Calculated properties

MgZnO2 (P3m1), -1.5% uniaxial strain along [11-20] / PBEsol / electron effective mass m*: 0.25 mₑ
cubic Al₂Ir (Fm3̄m), under uniaxial strain of -1% in the [111] direction / SCAN / V/N: 16 Å³/atom
Hf2TiFe4Ge4 (Immm) / r2SCAN / magnetization M: 0.7 μB per atom
A15 Cr₃Os / MACE-MPA-0 (machine-learned potential) / E_form: 0.0 eV per atom